We ran r2SCAN+rVV10 on Ni2(m-dobdc) (C8H2Ni2O6) and found that its field gradient Vzz (Ni) is 9.69 ×10²¹ V/m², its field gradient's asymmetry (Ni) is 0.49, its quadrupole coupling size (Ni) is 38.0 MHz and its highest NQR line (Ni) is 19.7 MHz.

When C3H12N12O2 (P-1) is calculated with r2SCAN+rVV10, the mean Bader charge (C) is 1.20 e, the mean Bader charge (H) is 0.36 e, the mean Bader charge (O) is -0.57 e and the mean Bader charge (N) is -0.57 e.